DFT results

LAK predicts that a neutral As antisite on the Al site in AlBAs2 [P-4m2] (supercell size: 32 atoms, reference: pure elements) (remark: doubtful: it includes the strain energy of another functional's geometry) has a defect formation energy of 2.94 eV.
GGA-PBE predicts that Si3CO8 [C2] has a computed widest gap near the Fermi level of 5.900 eV and a computed gap between filled and empty levels of 5.900 eV.
PBE+D3(BJ) predicts that Sb3GaSe4Te2 [Cm] (remark: doubtful: the gap is so narrow that the bands may be crossed or inverted) has a computed smallest direct gap of 0.399 eV.
HSE06@PBE gives the (100) face of YTaO4 [P21] (10.2 Å thin film) an electron affinity of 3.16 eV.
r²SCAN gives NaLiNb2O6 [R3] a computed widest gap near the Fermi level of 3.637 eV and a computed gap between filled and empty levels of 3.637 eV.
GGA-PBE predicts that the (100) face of Na4ZrCO6 [C2] (14.0 Å thin film) has a mean distance to the nearest neighbour of 1.826 Å, a distance between the film's outermost nuclei of 12.45 Å and a shortest distance between two atoms of 1.288 Å.
GFN1-xTB (tight binding) predicts that ordered Ge0.375Si0.625 [P3m1] has a computed widest gap near the Fermi level of 0.404 eV and a computed gap between filled and empty levels of 0.404 eV.
HSE gives the (110) face of anatase TiO2 [I41/amd] (6.6 Å thin film) a computed band gap of 3.73 eV. In experiments on bulk TiO2 (anatase, I41/amd), the band gap is 3.2 eV (bulk value).
AM05 predicts that the (11-20) surface of Na3N [P6/mmm] (4.4 Å film) has a density of states within about 0.2 eV of the Fermi level of 0.268 states/eV per atom.
GGA-PBE predicts that ordered Ge0.5Si0.5O2 [C2221] has a volume of 15.3 Å³ per atom.
MACE-MPA-0 (machine-learned potential) gives Mg6Te5Se [P31m] a shear modulus (Hill average) of 13.04 GPa, a Young's modulus (Hill average) of 34.91 GPa, a highest zone-centre vibration of the computed cell of 256.5 cm⁻¹, an energy of mixing from MgTe and MgSe in the P63mc structure of 4.527 meV/atom, a Poisson's ratio (Hill average) of 0.338 and a longitudinal speed of sound in a polycrystal of 3.848 km/s.
PBE+D3(BJ) gives SbTaSe4 [Cm] a lattice constant a of 12.52 Å, a lattice constant b of 3.553 Å, a lattice constant c of 6.617 Å, a density of 7.106 g/cm³, a mean distance to the nearest neighbour of 2.613 Å and a β of the conventional cell of 100.8 °.
r²SCAN gives ilmenite-type MnNiO3 a largest spin moment on one atom of 2.424 μB. In the lab, it shows an ordered moment of 2.2 μB (for Mn, neutron diffraction).
GGA-PBE gives F on the O site (site 1 of 2) in ordered Sn0.5Si0.5O2 [C2221] (substitution level 1/16) a substitution energy of -0.09 eV.
HSE06@PBE gives Li4CdP2 [R-3m] a computed band gap of 1.25 eV.
GGA-PBEsol predicts that Al on the Si site (site 2 of 2) in HfSnSi2O8 [I-4m2] (substitution level 1/6) (remark: doubtful: the moment doesn't fit the electron count, so bands are partly filled on this k-mesh) has a net spin moment of the cell of 0.511 μB and a largest spin moment on one atom of 0.048 μB.